Computed values

When MgCa₃F₈ [Cmmm, No. 65] (-3% biaxial strain in the (010) plane) is calculated with PET-MAD-S 1.6+D3(BJ) (machine-learned potential), the energy difference ΔE with respect to the unstrained lattice is 15.09 meV per atom and the direction-averaged in-plane stress σip (positive for tension) is -6.742 GPa.
We ran DFT-PBEsol on NaLi7O4 [Cm] (+0.5% biaxial strain in the (010) plane) and found that its energy difference ΔE with respect to the unstrained lattice is 0.132 meV per atom and its direction-averaged in-plane stress σip (positive for tension) is 0.668 GPa.